First-principles data

[PW91] beta-silicon nitride, C atom occupying a N lattice site (C_N) (site 2 of 2), doped with 12.5% carbon: calculated widest gap near the Fermi level = 2.923 eV, calculated gap between filled and empty levels = 0.000 eV; vs experiment: undoped Si3N4 (amorphous): band gap = 5.0 eV (approximate value)
[DFT-PBE] Al2PAs (P-4m2), Zn substituting for Al (next to 4 P), 1 in 16: calculated widest gap near the Fermi level = 1.480 eV, calculated gap between filled and empty levels = 0.000 eV
[WC] InLuAsCl, neutral Cl vacancy defect (v_Cl) in a sheet, 36 atoms per supercell: calculated widest gap near the Fermi level = 0.950 eV, calculated gap between filled and empty levels = 0.287 eV
[DFT-PBE] RbBF4 (Cmcm): calculated widest gap near the Fermi level = 7.566 eV, calculated gap between filled and empty levels = 7.566 eV
[DFT-PBE] silicon dioxide (C2), neutral O interstitial (O_i), 24 atoms per supercell: calculated widest gap near the Fermi level = 4.711 eV, calculated gap between filled and empty levels = 4.711 eV; vs experiment: undoped SiO2 (quartz, P3121): band gap = 9.0 eV (approximate)
[DFT-PBEsol] Li16Nb2N8O (R-3), Na substituting for Li (next to 5 Li and 4 N), 1 in 16: calculated widest gap near the Fermi level = 3.238 eV, calculated gap between filled and empty levels = 3.238 eV
[DFT-PBEsol] zinc-blende ZnS, Cu atom occupying a Zn lattice site (Cu_Zn), 1-in-16 replacement: calculated widest gap near the Fermi level = 1.875 eV, calculated gap between filled and empty levels = 0.000 eV; vs experiment: undoped ZnS (sphalerite, F-43m): band gap = 3.6 eV (at Γ)
[DFT-r2SCAN] ordered AlP0.4As0.6 (R3m), neutral P vacancy defect (v_P) (site 1 of 2), 40 atoms per supercell (remark: doubtful: the moment doesn't fit the electron count, so bands are partly filled on this k-mesh): calculated widest gap near the Fermi level = 0.328 eV, calculated gap between filled and empty levels = 0.000 eV